Calculations on Al3Ga3As5P (Cm) with PBE+D3(BJ) (remark: doubtful: it includes the strain energy of another functional's geometry) yield a mixing energy relative to GaAlAs2 and GaAlP2 in the P1 structure of 6.974 meV/atom.